formula  system  functional  remark  result
amorphous indium-zinc oxide (1:1 In:Zn)  In atom (bonded to 6 O at 2.12 to 2.30 Å), defect-free, quenched sample 4  DFT (r2SCAN)  such values missed their lab check, which had only other elements; a learned potential made the glass  ¹¹⁵In NQCC (C_Q) -140 MHz; ηQ 0.58
magnesium- and titanium-codoped wurtzite GaN, with 12.5% and 12.5% of cation sites occupied, respectively  stress-free, one quasi-random Ga36Mg6Ti6N48 cell, lowest unconstrained path found for polarization reversal in 48 formula units  HSE06 on r2SCAN+rVV10 geometries  -  calculated bandgap (at the transition state) 2.94 eV